Computed values

PBEsol+DMFT predicts that orthorhombic Ru3TaSc2Si3 [Amm2] has a calculated band-gap energy of 0.00 eV.
rMS-RPBEl gives Ta2TiSi2C5 [P3m1] (-1.5% biaxial strain in the (11-20) plane) a calculated band-gap energy of 0.00 eV.
HSE06 predicts that tetragonal SnHgZnGeP4 [I-4] has a calculated band-gap energy of 1.32 eV.
LDA predicts that orthorhombic Ga2InSb3 [Imm2] has a calculated band-gap energy of 0.00 eV.
DD-r²SCANH gives orthorhombic Sn2HfGeO8 [Imm2] a calculated band-gap energy of 4.64 eV.
r²SCAN+D3(BJ) predicts that monoclinic W2Mo2Se7S [Cm] (-1.5% strain applied along the [001] axis) has a calculated band-gap energy of 1.00 eV.
HSE03 gives CoPt8 [I4/mmm] (-0.75% biaxial strain in the (001) plane) a calculated band-gap energy of 0.00 eV.
r2SCAN predicts that tetragonal CuCd5 [P4/mmm] has a calculated band-gap energy of 0.00 eV.